Calculations on the SiH3F* → SiH3* + F* step on the Si-terminated PtSi(011) slab (axes b < a < c) with RPBE//rev-vdW-DF2 (remark: not checked against measurements) yield a reaction energy with each species adsorbed separately of -1.37 eV.
Calculations on an O atom (bonded to 3 Ga; 3.17 Å from the defect) at interstitial H (charge +1; as a hydroxyl; nearest metals Ga at 2.3 Å, Ga at 2.3 Å, Ga at 2.8 Å, Ga at 2.8 Å and Ga at 3.2 Å) in glassy Ga2O3 with r2SCAN (remark: not checked against measurements; a learned potential made the glass; without the cell's charged background, about 0.2 eV higher per unit of positive charge; with the core hole its sign may differ) yield an initial-state O 1s core-level shift (CLS) from the mean O binding energy in the defect-free film of 0.59 eV and a defect-induced initial-state shift in the O 1s binding energy of the same atom of 0.07 eV.
Calculations on the surface reaction AlCl(ads) → Al(ads) + Cl(ads) on Ni(111) with harmonic transition-state theory on optB88-vdW//rev-vdW-DF2 (remark: the same calculation in rev-vdW-DF2 missed its lab check on barriers) yield a log10 of the rate constant of the forward reaction in s⁻¹ at 200 °C of 3.3, a log10 of the rate constant of the forward reaction in s⁻¹ at 300 °C of 4.9, a log10 of the rate constant of the forward reaction in s⁻¹ at 400 °C of 6.0, a log10 of the reverse rate constant in s⁻¹ at 300 °C, per site at unit coverages of 10.6 and a log10 of the reactive sticking probability at 300 °C of 0.0.
Calculations on Rh on Si's site in zinc-blende GeSi in F-43m (in the growth that favours it most, with chemical potentials relative to the elements of -1.72 eV for Rh and 0 eV for Si) with r2SCAN with HSE06 band edges (remark: not checked against measurements) yield a formation energy at the VBM for charge state +1 of 2.17 eV, a formation energy at the VBM for charge state 0 of 2.60 eV, a formation energy at the VBM for charge state -1 of 3.48 eV, a formation energy at the VBM for charge state -2 of 4.96 eV and a ΔH_f (E_F = E_VBM + E_g/2) of 2.60 eV.
With ωB97M-V//ωB97X-D3(BJ), we obtain for the gas-phase ion-pair formation e⁻ + SiHI2 → SiHI⁺ + I⁻ + e⁻ (remark: not checked against measurements) a 0 K thermochemical threshold energy of 7.61 eV.
Calculations on the gas-phase reaction Sn(hfac)2 → Sn(hfac) + hfac (hfac: hexafluoroacetylacetonato) with a collision-limit estimate on r2SCAN-D4//PBE0-D3(BJ) (remark: not checked against measurements) yield a log10 of the upper-bound first-order rate constant (s⁻¹) in the high-pressure limit at 200 °C of -19.6, a log10 of the upper-bound first-order rate constant (s⁻¹) in the high-pressure limit at 300 °C of -12.5 and a log10 of the upper-bound first-order rate constant (s⁻¹) in the high-pressure limit at 400 °C of -7.5.
Calculations on H solute atom at the Σ3 (111) symmetric tilt grain boundary about [1-10] in fcc Cu (one solute atom per 0.66 nm²) with PBEsol (remark: the same calculation in r2SCAN missed its lab check) yield a min E_seg vs. interstitial solute in bulk Cu (E_seg < 0: segregation favored) of -0.01 eV.
With a collision-limit estimate on r2SCAN-D4//PBE0-D3(BJ), we obtain for the gas-phase reaction GeCl(OiPr)3 → GeCl(OiPr)2 + OiPr (remark: not checked against measurements) a log10 of the upper-bound first-order rate constant (s⁻¹) in the high-pressure limit at 200 °C of -17.5, a log10 of the upper-bound first-order rate constant (s⁻¹) in the high-pressure limit at 300 °C of -10.7 and a log10 of the upper-bound first-order rate constant (s⁻¹) in the high-pressure limit at 400 °C of -6.0.
With optB88-vdW//r2SCAN+rVV10, we obtain for the reaction N-H* + AlMe2(OiPr) → N-AlMe2* + iPrOH (AlMe2(OiPr) = isopropoxodimethylaluminium) on NH2/NH-terminated amorphous Si3N4 (4.3 NH2/nm², 4.3 NH/nm²) (1.16 nm² cell) (remark: r2SCAN+rVV10 missed its lab check on barriers; a lower path may exist; its edge-sharing tetrahedra may be unusually reactive; one patch of a glass that a learned potential made; the slab has a lower form) an E_a from the adsorbed state of 0.68 eV and an energy of the transition state with respect to the separated reactants of -1.32 eV.
With r2SCAN, we obtain for an O atom (bonded to 2 In and 1 Ga; 3.24 Å from the defect) at interstitial H (charge +1; as a hydroxyl; nearest metals In at 2.7 Å, In at 2.7 Å, In at 2.9 Å, Ga at 2.9 Å and In at 3.0 Å) in amorphous In-Ga oxide (In:Ga = 1:1) (remark: not checked against measurements; a learned potential made the glass; without the cell's charged background, about 0.2 eV higher per unit of positive charge; with the core hole its sign may differ) an initial-state O 1s core-level shift (CLS) from the mean O binding energy in the defect-free film of -0.10 eV and a defect-induced initial-state shift in the O 1s binding energy of the same atom of 0.01 eV.
With r2SCAN, we obtain for the nearest metal to an H on metal at an O vacancy holding one H (charge +1) in amorphous indium gallium zinc oxide with an atomic ratio of In:Ga:Zn = 3:1:2 (remark: such values missed their lab check, which had only other elements; a learned potential made the glass; some sites aren't minima in HSE06; some sites include a lasting rearrangement of the glass) a mean absolute ¹¹⁵In NQCC (C_Q) for 9 sites occupied by In of 205 MHz, an unsigned quadrupolar coupling C_Q of the ¹¹⁵In nucleus, lowest value among 9 sites where the species is In of 97 MHz, a ¹¹⁵In C_Q magnitude (max. of 9 In sites) of 291 MHz, a standard deviation (1σ) of the magnitude of the ¹¹⁵In quadrupolar coupling constant C_Q over 9 In sites of 63 MHz, a size of the quadrupole coupling C_Q of ¹¹⁵In (mean over the 6 sites where it's bonded to 4 O and 1 H) of 194 MHz and a size of the quadrupole coupling C_Q of ¹¹⁵In (mean over the 3 sites where it's bonded to 5 O and 1 H) of 228 MHz.
Calculations on wurtzite Ga0.75Sc0.25N alloyed with Lu at 16.7% of the cation sites (stress-free, one quasi-random Ga28Sc12Lu8N48 cell, uniform polarization reversal through the layered hexagonal structure) with r2SCAN (remark: the same calculation in r2SCAN+rVV10 missed its lab check; real films switch at far lower fields) yield a forward-switching intrinsic E_c, from the steepest gradient of the energy–polarization path of 15.7 MV/cm and an intrinsic coercive field from the maximum slope of the switching path, backward of 16.3 MV/cm.
Calculations on the gas-phase dissociative ionization e⁻ + HfCp(OH) → HfCp⁺ + OH + 2 e⁻ with r2SCAN-D4//ωB97X-D3(BJ) (remark: not checked against measurements; a ground state's spin is unsure) yield a 0 K thermochemical threshold energy of 11.61 eV.
With r2SCAN, we obtain for a Zn atom (neighbours O at 1.85, 1.88 and 1.89 Å; nearest metal Zn at 2.73 Å; 2.55 Å from the defect) at an O vacancy holding two H (charge +1; as H2; the missing O was bonded to 1 Ga and 2 Zn; nearest metals Ga at 1.8 Å, Zn at 2.6 Å, Zn at 2.8 Å, In at 3.1 Å and Ga at 3.7 Å) in low-density a-InGaZnO4 (ρ = 4.75 g/cm³) (remark: a learned potential made the glass; the structure isn't a minimum in HSE06; this form is never the stable one in HSE06) a s-like net spin within the atom's PAW radius of 0.000 electrons, an α minus β p-electron population in the atom's PAW sphere of 0.003 electrons and a l = 2 spin population in the atom's PAW augmentation sphere of 0.007 electrons.
With rev-vdW-DF2, we obtain for the reaction SiCl3OH* → SiCl2OH* + Cl* on Ru/Si-terminated CsCl-type RuSi(110) (remark: not checked against measurements) a reaction energy with each species adsorbed separately of -0.84 eV.
With non-spin-polarized r2SCAN+rVV10//rev-vdW-DF2 in VASP, we obtain for the reaction Al(EtCp)(CH3)* → Al(CH3)* + (EtCp)* on NiAl(110) (remark: the same calculation in rev-vdW-DF2 missed its lab check; these minima needn't be the lowest) an intrinsic forward barrier from the minimum immediately before the transition state of 0.274 eV and a reverse E_a from the product-side minimum next to the TS of 0.344 eV.
With r2SCAN+rVV10, we obtain for CO2 on AlN(0001) with the top Al atoms 75% NH2- and 25% NH3-covered (coverage 1.00 per nm², intact) (remark: the slab has an unscreened polarization field; at best metastable, as a reacted form is lower in r2SCAN+rVV10) a distortion energy of the surface on adsorption of 0.01 eV, a deformation energy of the adsorbate of 0.00 eV, an adsorbate-surface interaction energy relative to the deformed fragments of -0.26 eV, a non-local van der Waals contribution to the adsorption energy of -0.12 eV, a ΔZPE of adsorption of 0.01 eV and an ω_max of the adsorbate (harmonic) of 2403 cm^-1.
With HSE06-D3//r2SCAN+rVV10, we obtain for O3 adsorbed on bare InP(110) (coverage 0.68 per nm², reacted: split into 3 × O (on In and P), 2 O-O bonds opened) (remark: the same calculation in r2SCAN+rVV10 missed its lab check; other products may be lower) an adsorption energy of the reacted state relative to the gas-phase molecule (negative if exothermic) of -9.73 eV.
Calculations on single Zr atom on free-standing pristine h-BN monolayer with rev-vdW-DF2 on r2SCAN+rVV10 geometries (remark: the same calculation in r2SCAN+rVV10 missed its lab check) yield a binding energy at the global-minimum site with respect to the free atom, positive if bound of 1.09 eV and a saddle-point energy for permeation relative to the free atom of 3.82 eV.
With ωB97M-V//ωB97X-D3(BJ), we obtain for gaseous Mo(EtCp)2H⁺ (cation of: bis(ethylcyclopentadienyl)hydridomolybdenum) (remark: a ground state's spin is unsure) a ground-state spin multiplicity (2S + 1) of 3.
With B2GP-PLYP-D3(BJ)//ωB97X-D3(BJ), we obtain for gas-phase CF3⁺ formation via e⁻ + (CF3)2CO → CF3CO + CF3⁺ + 2e⁻ (parent molecule: hexafluoroacetone) (remark: this method's mean absolute error is over its lab check's limit) a 0 K thermochemical threshold energy of 12.43 eV.
With r2SCAN+rVV10, we obtain for a free-standing (001) film of 4 cation layers cut from polar orthorhombic (Pca21) ZrO2 (polar axis c, with 2 H2O taken up on each face and 1 × (H⁺ taken off on the positive face and H⁺ added on the negative face) per 27 Å² cell) (remark: not checked against measurements) an average bond length d_avg of O coordinated to 2 metal atoms at the surface with positive polarization charge of 2.03 Å, a mean net Bader charge of O coordinated to 2 metal atoms at the positive polar face of -1.30 e, a mean length of the bonds from OH to its 2 coordinating metal ions at the positive polar termination of 2.18 Å and an average Bader charge of OH coordinated to 2 cations on the positively polarized surface of -0.69 e.
Calculations on the reaction O-H* + Ru(cymene)(chd) → O-Ru(chd)(cymene·H)* (Ru(cymene)(chd) = (1,3-cyclohexadiene)(p-cymene)ruthenium) on amorphous Al2O3 with 7.2 OH/nm² (1.11 nm² cell) with r2SCAN+rVV10 (remark: this method missed its lab check on barriers; a lower path may exist; an approximate top, which may be no true saddle; crowded by its periodic images; one patch of a glass that a learned potential made; the slab has a lower form) yield an energy of the transition state with respect to the separated reactants of 0.81 eV.
With r2SCAN, we obtain for an extra K atom in amorphous SrTiO3 (charge +1, mean over cells' lowest sites) (remark: this method missed its lab check; a learned potential made the glass) a d_NN of K of 2.55 Å.
Calculations on arsenic replacing gallium at the prismatic stacking fault on the (11-20) plane in GaN in P6_3mc, No. 186 (with a shift of 1/2[1-101], charge 0) with r2SCAN yield a Q_Bader(As), site nearest the fault plane of 1.33 e, a nearest-neighbor distance of As on the site nearest the fault plane of 1.963 Å, a Bader charge on As in the bulk-like region far from the fault of 1.34 e, a shortest bond length of As in the bulk-like region away from the fault of 1.969 Å and a relaxation volume far from the fault of 6.7 Å^3.
Calculations on H on S's site in 2H-WS2 in P63/mmc (with the pure elements as reservoirs) with rev-vdW-DF2 with HSE06 band edges (remark: not checked against measurements) yield a ΔH_f (E_F = E_VBM + E_g/2) of 3.05 eV and a thermodynamically stable charge state at E_F = E_VBM + E_g/2 of 0.00 e.
Calculations on the elementary step AlHI2* → AlHI* + I* at the Al/Sc-terminated (111) surface of Al3Sc with RPBE//rev-vdW-DF2 yield an activation energy (E_a) relative to the adsorbed reactant state of 0.11 eV and a saddle-point energy with respect to the gaseous reactant of -1.13 eV.
Calculations on SiBr4 adsorbed on the Si-terminated (10-11) surface of hexagonal MoSi2 with rev-vdW-DF2 yield a maximum Br-Si bond length within the adsorbate of 2.22 Å.
With RPBE//rev-vdW-DF2, we obtain for the Pt2Si(103) surface in I4/mmm, No. 139 (outer planes as cut: Si/Pt/Pt/Si at depths of 0.0/0.4/1.3/1.8 Å, axes: 4.0 × 4.0 × 6.0 Å) (remark: not checked against measurements) a surface energy per unit area (at mid-range chemical potentials) of 1.46 J m-2.
With ωB97M-V//ωB97X-D3(BJ), we obtain for the gas-phase dissociation IrMeF3⁻ → IrMeF2 + F⁻ (remark: not checked against measurements) a ΔE_diss(0 K) of 3.22 eV.
Calculations on polar Pca2₁ HfO2 with cation-site Al and anion-site F fractions of 6.25% and 3.12% respectively (stress-free, one quasi-random Hf30Al2O62F2 cell, uniform polarization reversal with the polar and spacer layers swapping roles) with PBEsol (remark: not checked against measurements) yield a barrier height for polarization switching of 68.6 meV per formula unit, an energy of the switched state relative to the initial state, with the dopant sites unchanged of 32.3 meV per formula unit and a switched charge density along c divided by two (P_s) of 46.8 μC/cm2.
Calculations on As on Hf's site in monoclinic HfO2 in P21/c (in the growth that favours it most, with chemical potentials relative to the elements of -0.76 eV for As and -8.21 eV for Hf) with r2SCAN with HSE06 band edges (remark: not checked against measurements) yield a formation energy at the VBM for charge state +1 of -0.67 eV, a formation energy at the VBM for charge state -1 of 3.69 eV and a ΔH_f (E_F = E_VBM + E_g/2) of 0.85 eV.